Computed values

Nb (Im-3m), free-standing 1.82 nm thick (111) film, 19 atomic layers, 300 K, current along [10-1]
functional: r2SCAN
remark: not checked against measurements; magnetic here, unlike the bulk, perhaps spuriously; functionals differ widely on its moments
conductance per unit width in the ballistic limit: 14.0 G₀/nm
area-normalized ballistic conductance: 0.595 ×10¹⁵ S/m²
ballistic conductance per unit area relative to bulk: 0.322
σ/σ_bulk in the constant relaxation time approximation with τ = τ_bulk: 0.150
majority-spin fraction of the ballistic conductance: 51 %

reaction TiCpCl3* → Ti(cyclo[CCHCHCHCH])Cl3* + H* on Al-terminated Al3Ti(110) precovered with 8.6 Cl per nm², surface cell area 1.4 nm²
functional: RPBE//rev-vdW-DF2
remark: the surface itself rearranges; the layer rearranges into a higher form than its reference, and a lower one may exist; may include a further rebuilding of the surface; the layer is metastable; it binds differently on the clean surface
TS energy shift, covered minus clean surface, gas-referenced: 2.16 eV

gas-phase conversion of Hf(CH₃O)₄ to Hf(CH₃O)₃(CH₃S) via protonolysis by CH₃SH with release of CH₃OH
functional: ωB97M-V//ωB97X-D3(BJ)
remark: this method missed its lab check on transition metals' reaction enthalpies
enthalpy change from reactants to products at 298 K: 48.1 kJ mol⁻¹
ΔGr at 1 bar and 100 °C: 44.0 kJ mol⁻¹
ΔGr at 1 bar and 200 °C: 42.7 kJ mol⁻¹
ΔGr at 1 bar and 300 °C: 41.3 kJ mol⁻¹
ΔGr at 1 bar and 400 °C: 39.8 kJ mol⁻¹

Si0.5Ge0.5(100)-(2×1), with one H on each dimer atom, then modified (added O: 0.8 per nm²), recoil ejection of SiHO from the surface, kick along the outward normal to the group SiHO as a whole with ligands that it shared with its neighbours, which has 1 Si-Si, 1 Si-Ge and 1 O-Si bonds to the surface and whose Si lies 1.38 Å below the highest atom, 1.22 nm² cell at 0 K, one trajectory after a recoil of 10.59 eV
functional: r²SCAN molecular dynamics
magnetisation integrated within the SiHO group's atomic spheres at t = 90.25 fs: 0.00 Bohr magnetons
magnetisation integrated within the SiHO group's atomic spheres at t = 112.59 fs: 0.40 Bohr magnetons
magnetisation integrated within the SiHO group's atomic spheres at t = 136.32 fs: 0.44 Bohr magnetons

hydrogen incorporated at one Si lattice site 4.2 Å beneath the TaSi₂(101̄2) surface (Si-terminated), H against the vacancy wall, formation of the vacancy counted
functional: r²SCAN+rVV10 on rescaled rev-vdW-DF2 geometries
remark: the same calculation in rev-vdW-DF2 missed its lab check on pure metals
E_f(H_Si) with μ_H = ½ E(H₂, g) and μ_Si from bulk Si: 2.46 eV

a-InGaZnO₄ surface at a coverage of 6.9 OH/nm², band of the rock of CH2 bonded to C and Zn (mixed with the rock of CH3 bonded to C; one mode per cell) at the reacting site after the step O-H* + ZnEt2 → O-ZnEt* + C2H6, cell area 1.2 nm²
functional: PBEsol
remark: such values missed their lab check in r2SCAN+rVV10; one small patch, and a learned potential made the glass; the product may have lower forms
harmonic frequency: 614 cm-1

hydroxylated monoclinic ZrO2(-111), with 4.5 bridging OH per nm², reaction O-Zr(NEt2)3* + H2O → O-Zr(NEt2)2(OH)* + HNEt2 (co-reactant's ligand exchange; following O-H* + Zr(NEt2)4 → O-Zr(NEt2)3* + HNEt2; the grafted Zr is bonded to two O of the surface), 1.33 nm² cell
functional: RPBE//r²SCAN+rVV10
remark: not checked against measurements
initial-state adsorption energy ΔE_ads (negative if energetically favourable): -0.52 eV
ΔE from infinitely separated reactants to infinitely separated products for the best of the sites tested: -2.20 eV

Al1 As1 (F4̄3m, cubic), under equibiaxial tensile strain in the (111) plane, relaxed along the normal
functional: r2SCAN
remark: on a k-mesh that may miss the band edges
calculated energy gap Eg at biaxial strain ε = 10%: 0.72 eV
calculated energy gap Eg at biaxial strain ε = 12%: 0.56 eV
calculated energy gap Eg at biaxial strain ε = 14%: 0.41 eV
calculated energy gap Eg at biaxial strain ε = 16%: 0.29 eV
calculated energy gap Eg at biaxial strain ε = 18%: 0.20 eV
calculated energy gap Eg at biaxial strain ε = 20%: 0.00 eV

(101) face of alpha-cristobalite SiO₂ carrying 4.9 hydroxyls per square nanometre as single silanols, N atom (in C8H17FeN2; bonded to 2 C and Fe; accepting an H bond from O; one of 2 alike) of the adsorbed product of the step O-H* + Fe(iPr-amd)2 → O-Fe(iPr-amd)* + HiPr-amd (iPr-amd = N,N'-diisopropylacetamidinato), adsorbate coverage of 0.61 per nm²
functional: PBEsol ΔSCF on r²SCAN+rVV10 geometries
remark: not checked against measurements; the product may have lower forms; less sure, as electrons probably drifted into a level that the hole pulls down
nitrogen 1s core-electron binding energy shift (ΔCEBE) from N bonded to 3 H in gaseous NH₃: -2.16 eV

hydrogenated amorphous silicon nitride (a-SiN:H, 20 at.% H, Si₄₄N₆₂H₂₆ supercell), one N2 molecule, at one cell's bottleneck, in a ring of 10 Si and 10 N atoms, centred 1.68 Å from the nearest atom of the undisturbed glass, closest contact N to H 2.06 Å
functional: r²SCAN on r²SCAN+rVV10 geometries
remark: not checked against measurements; the glass is a bond-switching model; for the intact gas, which may also react with the glass
Ea for permeation (highest transition state on the easiest route through the glass vs. the free gas): 1.44 eV
diffusion barrier (highest point on the lowest-barrier path through the glass, relative to the lowest-energy site): 1.59 eV

t-phase HfO₂ (space group P42/nmc) with 6.25 cation% Y and 3.12 cation% W, cell and ions relaxed to zero stress, single Hf₂₉Y₂WO₆₄ SQS cell
functional: r²SCAN+rVV10
remark: this method missed its lab check
ΔE vs. Pca2_1: 50.2 meV per formula unit

α-Al2O3 (R-3c), C on O's site next to Zn on Al's site, charge 0, spin 1/2, about C1 symmetry, nucleus: Al with 5 O at 1.85 to 1.99 Å and 1 C at 2.04 Å, 2.04 Å from the atom with the most spin
functional: PBEsol on HSE06 geometries
remark: this charge is never the stable one; the isotropic part lacks core polarization
isotropic hyperfine parameter a for ²⁷Al: 50.8 MHz
²⁷Al dipolar hyperfine coupling b (A∥ = a_iso + 2b): 6.68 MHz

amorphous In-Ga-Zn oxide (In:Ga:Zn = 1:2:1), O atom (of those within 4 Å) whose 1s level changes most at an O vacancy (charge 0)
functional: HSE06 ΔSCF on r²SCAN geometries
remark: not checked against measurements; a learned potential made the glass; some sites include a lasting rearrangement of the glass
O 1s BE shift vs. the defect-free film's O mean (average of 32 sites): -0.14 eV
O 1s chemical shift with respect to the average O 1s binding energy in the defect-free film, lowest of 32 sites: -1.20 eV
O 1s chemical shift with respect to the average O 1s binding energy in the defect-free film, highest of 32 sites: 0.67 eV
1-sigma scatter of the oxygen 1s core-electron binding energy shift (ΔCEBE) across 32 sites: 0.50 eV
mean core-level binding-energy shift ΔEB of O 1s (7 sites bonded to 2 Ga and 1 Zn, zero at the O average of the defect-free film): 0.13 eV
mean core-level binding-energy shift ΔEB of O 1s (3 sites bonded to 2 In and 1 Ga, zero at the O average of the defect-free film): -0.39 eV

[SiF₃(SiH₂BH₃)]⁻ + H₂O₂ → [SiF₃(OSiH₂BH₃)]⁻ + H₂O (in water), undissociated solutes at 1 mol L⁻¹ in pure water, no explicit solvent molecules
functional: r²SCAN-D4/SMD//B3LYP-D4
remark: checked against only a few measurements
free energy of reaction ΔGr (T = 25 °C): -518.1 kJ mol⁻¹

amorphous Ga-Zn oxide (Ga:Zn = 2:1), O atom (bonded to 2 Ga and 1 Zn at 1.79 to 2.01 Å), defect-free, quenched sample 7
functional: r2SCAN
remark: such values missed their lab check; a learned potential made the glass
electric quadrupole coupling constant C_Q of the O-17 nucleus: -4.41 MHz
η (EFG): 0.42

H interstitial adjacent to the In-terminated InP(001)/Al₂O₃ interface, 0.7 Å into the amorphous Al2O3 from interface 2, the lower cation-terminated (001) face of InP against Al2O3, bonded to 1 O at charge +1, bonded to 1 In at charge -1
functional: HSE06
remark: one site in one model; its depth differs with its charge
total spin magnetisation in charge state +1: 0.00 Bohr magnetons
shortest interatomic distance from the H atom to a bonded neighbour, O, charge state +1: 0.970 Å
IAO partial charge on H (charge state +1): 0.40 e

adsorbate-free Ir (111) facet, Ru atom (bonded to 6 C, and to 4 Ir of the surface) of intact adsorbed RuCp2, adsorbate coverage of 0.98 per nm²
functional: PBEsol ΔSCF on r²SCAN+rVV10 geometries
remark: not checked against measurements; partly dissociated, with a bond stretched by over 18%; at best metastable, as a reacted form is lower; less sure for a transition metal in a compound
core-level Ru 3d5/2 binding-energy shift (relative to Ru bonded to 10 C in gaseous RuCp2, after adding the adsorbate-free surface's work function): -0.19 eV

layered hexagonal AlN co-doped with 4.17 cat% Zn and 4.17 cat% Sn, held flat, cell and ions relaxed to zero stress, single Al₄₄Zn₂Sn₂N₄₈ SQS cell
functional: HSE06 on r²SCAN+rVV10 geometries
remark: not checked against measurements
ΔE_VBM with respect to the wurtzite phase (aligned at anion sites): 0.88 eV
CBM offset from the wurtzite phase with alignment at the anions: 0.38 eV

clean (2 × 1) Ge(001) surface, band of the bend of GeH bonded to three Ge (2 modes per cell) at the reacting site after the step PH3(g) → PH2* + H* (at the two atoms of one dimer (bare Ge and bare Ge)), cell area 2.6 nm²
functional: r²SCAN+rVV10
remark: not checked against measurements; the product may have lower forms
IR intensity per cell with the field normal to the surface: 0.5 km/mol

molybdenum atom replacing ruthenium at the Σ3 [11̄0](111) symmetric tilt grain boundary in RuAl of CsCl type, Ru substitutional site, 1.2 Å off the boundary plane, 1 solute/0.62 nm²
functional: r2SCAN
remark: not checked against measurements
segregation energy E_seg (zero: solute substituting in bulk RuAl, negative: bound): -0.77 eV

P-substituted Si dangling-bond center (two C and one N back-bond neighbors) near the interface of nitrided SiO₂ with the (112̄0) face of 4H-SiC, 0.7 Å deep in the 4H-SiC, measured from interface 1
functional: HSE06
remark: one site in one model; this method missed its lab check
P3̄1 A_iso for the atom with the most unpaired spin in the +1 charge state: 1152.8 MHz

diffusion of the pair of substitutional Mn and a vacancy on Al sites along the (211) twin boundary in θ-CuAl2
functional: r2SCAN
remark: not checked against measurements
defect segregation energy, E_seg, from the CuAl₂ bulk to the boundary (negative for attraction): -0.51 eV

Ge-O bond breaking by HF₂⁻(aq) in GeO₂ modeled as a Ge(OH)F₂-OGe(OH)₃ cluster, microsolvated by 3 extra waters, 1 mol/L etchant, associative route
functional: ωB97M-V/SMD//B3LYP-D4
remark: this method missed its lab check
G(first intermediate, adduct) − G(separated reactants) at 25 °C: -13.0 kJ mol⁻¹
free energy of the second transition state (Ge–F bond formation and hydrogen transfer) with respect to the isolated reactants at 25 °C: -3.2 kJ mol⁻¹
Gibbs free energy change from the separated reactants to the second intermediate, an adduct, at 25 °C: -37.7 kJ mol⁻¹
G_rel of the 3rd TS (Ge-O bond-breaking step, T = 25 °C, zero at isolated reactants): -19.5 kJ mol⁻¹
Gibbs free energy of the third intermediate (adduct) relative to the separated reactants at 25 °C: -39.3 kJ mol⁻¹

Si(111) with one H on each top Si atom, etch step Cl2(g) → Cl (on a further Si) + Cl (on its neighbour Si), with the surface's Si-Si and Si-Si parted, and Si-H formed (the first reaction of Cl2 near the Si-Si back bond of (*Si)3SiH), 1.15 nm² surface cell
functional: rev-vdW-DF2//r²SCAN+rVV10
remark: not checked against measurements
initial-state adsorption energy E_ads (negative values indicate binding): -0.25 eV
product energy with respect to the separated reactants: -1.00 eV